Computed values

Crystal & Symmetry & System & Method & Remark & Result & experiment \\
\hline
orthorhombic MgSiO3 & Imm2 & - & SevenNet-0 (machine-learned potential) & - & formation enthalpy -2.60 eV per atom & MgSiO3 (enstatite, Pbca): formation enthalpy -1550 kJ/mol, or -3.2129 eV/atom (298 K) \\
Cd3ZnSe4 & Pm & +0.8% uniaxial strain along [100] & PET-OMAD-S (machine-learned potential) & - & E(ε) − E(0) 0.359 meV/atom; longitudinal stress in uniaxial tension (+) or compression (−) 0.557 GPa & - \\
laurionite (HPbOCl) & - & under +6.75% shear between [001] and [010] & LDA & - & orientationally averaged effective hole mass (harmonic average) 1.283 m_e; E(ε) − E(0) 1.853 meV/atom; shear stress 0.600 GPa & - \\
orthorhombic CrTaO4 & Cmmm & at the lattice parameters of CrVO4 & RPBE & - & density of states N(E) averaged over approximately EF ± 0.2 eV 0.157 states/eV per atom; DOS spin polarization near EF 81.12 %; highest spin magnetic moment among all atomic sites 2.609 Bohr magnetons & - \\
monoclinic Zn3CdS2SeTe & Cm & (001)-plane biaxial strain: +0.5% & HSE06@PBE & - & calculated bandgap 1.26 eV & - \\
rhombohedral CuInGaO4 & R3m & - & PBE & - & density of states N(E) averaged over approximately EF ± 0.2 eV 0.294 states/eV per atom; DOS spin polarization near EF -88.74 %; highest spin magnetic moment among all atomic sites 0.625 Bohr magnetons & - \\
Ge3Sb2Se3Te3 & C2/m & +1.6% biaxial strain in the (001) plane & PBEsol & - & cell volume per atom 26.8 Å³/atom & - \\
SrIn2Si2 & I4/mmm & - & PET-OMat-S (machine-learned potential) & - & C11 48.50 GPa; C12 53.38 GPa; C13 40.79 GPa; C33 54.04 GPa; C44 1.74 GPa & - \\
WSe2 & - & nanosheet, both in-plane lattice constants changed by +2% & rSCAN & - & E(ε) − E(0) 11.40 meV/atom; average in-plane stress (tensile positive) 2.893 N/m & - \\
orthorhombic NbTaRuCo5 & Pmm2 & pressure: 2.5 GPa & r2SCAN & - & cell volume per atom 12.1 Å³/atom & - \\
hcp Ru & P63/mmc & - & r2SCAN & without LO-TO splitting & ω_max(Γ) 260 1/cm & - \\
cubic Sn2BiTaO6 & Fm-3m & - & PBE & - & density ρ 7.641 g/cc; average nearest-neighbor distance 2.225 Å; unit-cell edge length a 8.567 Å; ⟨dNN⟩ (Sn site, 12-fold coordination) 3.033 Å & - \\
trigonal Au3Cu5Sb8 & P-3m1 & - & SevenNet-0 (machine-learned potential) & - & softest optical mode frequency at q = 0 (negative if unstable) 16.56 1/cm & - \\
tetragonal La2RuAlO6 & P4/mmm & pressure: 1.5 GPa & PBEsol & - & unit-cell edge length a 3.844 Å; c 7.675 Å; density ρ 7.349 g/cc; average nearest-neighbor distance 2.052 Å; shortest Al–X distance (X in the first shell) 1.837 Å; first-shell Al bond distance (max.) 1.922 Å & - \\
SnGe4Si7 & Cm & +0.75% uniaxial strain along [010] & PET-MAD-S 1.6 (machine-learned potential) & - & cell volume per atom 22.1 Å³/atom & - \\
B2 TmCd & - & - & LDA & - & density ρ 9.706 g/cc; average nearest-neighbor distance 3.150 Å; unit-cell edge length a 3.638 Å; ⟨dNN⟩ (Cd site, 8-fold coordination) 3.150 Å & a = 3.663 Å (CsCl type, 298 K) \\
monoclinic PtPdTe2S2 & Pm & - & LDA & - & density of states N(E) averaged over approximately EF ± 0.2 eV 0.203 states/eV per atom & - \\
cubic In & Pm-3m & pressure: 1 GPa & PBE & - & density of states N(E) averaged over approximately EF ± 0.2 eV 0.554 states/eV per atom; Fermi-surface average of vF 13.22 10⁵ m/s; C11 81.46 GPa; C12 15.30 GPa; C44 -6.26 GPa & - \\
Co2TiO5 & Cmcm & - & PBE+U & - & magnetic moment per atom 0.00 μB/atom & - \\
MnBiSbTe4 & - & nanosheet & PBE & - & EA 4.06 eV & - \\
Ge4TeS3Se4 & P3m1 & - & PBE & doubtful: it includes the strain energy of another functional's geometry & formation enthalpy -0.08 eV per atom & - \\
rhombohedral NaLiVNbS6 & R3 & - & PBE & - & formation enthalpy -0.91 eV per atom & - \\
SnCd3Se2Te2 & P4mm & +3% biaxial strain in the (001) plane & LDA & - & calculated bandgap 0.00 eV & - \\
HfZrF8 & C222 & - & LDA & doubtful & orientationally averaged effective hole mass (harmonic average) 2.592 m_e & - \\
monoclinic ZrTiV2Co4Si4 & Pm & - & PBE & - & unit-cell edge length a 6.135 Å; lattice parameter b 3.660 Å; c 6.944 Å; density ρ 6.274 g/cc; average nearest-neighbor distance 2.370 Å; conventional unit-cell parameter β 90.36 deg & - \\
trigonal Ag6ScAl5O12 & P-31m & - & MACE-MPA-0 (machine-learned potential) & - & cell volume per atom 11.9 Å³/atom & - \\
trigonal Sn2GeC & P3m1 & - & SevenNet-l3i5 (machine-learned potential) & without LO-TO splitting & ω_max(Γ) 452 1/cm & - \\
AlB5N6 & P-6m2 & - & PBE+D3(BJ) & - & calculated Eg^dir 2.619 eV & - \\
orthorhombic LiCu3Cr2F12 & Cmmm & - & PBE+U & - & cell volume per atom 12.3 Å³/atom & - \\
LiSr3IrO6 & R-3c & -0.5% biaxial strain in the (0001) plane & PBE & - & density of states N(E) averaged over approximately EF ± 0.4 eV 0.368 states/eV per atom; DOS spin polarization near EF -58.12 %; highest spin magnetic moment among all atomic sites 1.086 Bohr magnetons & - \\
BaPbSn2O6 & P4/mmm & - & rVV10 & doubtful: it includes the strain energy of another functional's geometry & formation enthalpy -1.99 eV per atom & - \\
monoclinic Ge8Si7C & Cm & - & PET-OMat-S (machine-learned potential) & - & Debye temperature from elastic constants 435.1 K & - \\